Simulation summary

Crystal, System, Functional, Remark, "Impurity segregation energy at its preferred segregation site, relative to its preferred site in bulk iridium (negative if bound) [eV]"
fcc Ir Σ7(321)[-111] symmetric tilt GB with Zn solute, segregant areal density 1.21 nm^-2, r2SCAN meta-GGA, this method missed its lab check, -0.14